mBJ gives a neutral interstitial H atom (H_i) in MgO (Pm-3n, cubic) (supercell size: 24 atoms) (remark: doubtful) a net spin moment of the cell of 1 μB.

PBE predicts that a neutral P vacancy defect (VP) in InAlP2 (P-4m2, tetragonal) (supercell size: 32 atoms) (remark: doubtful: the moment doesn't fit the electron count, so bands are partly filled on this k-mesh) has a net spin moment of the cell of 0.778 μB and a largest spin moment on one atom of 0.052 μB.

LDA gives P on the Ge site (PGe) (site 3 of 5) in Si3Ge5 (P3m1, trigonal) (with 20% phosphorus) (remark: doubtful) a net spin moment of the cell of 0.004 μB and a largest spin moment on one atom of 0.001 μB.

r²SCAN predicts that Pb on the Bi site (PbBi) (7-fold site) in MnBi2Se4 (P-1, triclinic) (1-in-8 replacement) (remark: not the ground state) has a net spin moment of the cell of 19 μB and a largest spin moment on one atom of 4.371 μB.

LDA predicts that a neutral Si vacancy defect (VSi) (site 3 of 5) in SiGe (Cm, monoclinic) (supercell size: 30 atoms) has a net spin moment of the cell of 0.001 μB and a largest spin moment on one atom of 0.000 μB.

PBE gives Si substituting for As in Ag3AsS3 (R3c) (1 in 4) a net spin moment of the cell of 0.903 μB and a largest spin moment on one atom of 0.266 μB.

RPBE predicts that a neutral Sb-on-Ni antisite (site 1 of 2) in SbNiO3 (R3) (40-atom cell) has a net spin moment of the cell of 1 μB and a largest spin moment on one atom of 1.437 μB.

PBE0 predicts that P on the S site (PS) in InGaSSe (P-6m2, hexagonal) (1-in-8 replacement) (remark: doubtful) has a net spin moment of the cell of 0.500 μB and a largest spin moment on one atom of 0.126 μB.